Chevrel-phase Mo3S4 (r2SCAN structure) was studied in r2SCAN + SOC + Boltzmann transport with a constant relaxation time (remark: the same calculation in r2SCAN missed its lab check on Hall coefficients for a constant mean free path; the mean Hall coefficient's sign depends on the scattering that is assumed), where its ordinary Hall coefficient for B ∥ a and ω_cτ ≪ 1 at 295 K (R_H < 0 for electrons) equals -2.52 ×10⁻¹⁰ m³/C, its low-field ordinary Hall coeff. (295 K, B ∥ c, n-type negative) equals 12.7 ×10⁻¹⁰ m³/C and its ordinary Hall effect (OHE) coefficient averaged over orientations at 295 K (weak field, negative for electrons) equals 2.55 ×10⁻¹⁰ m³/C.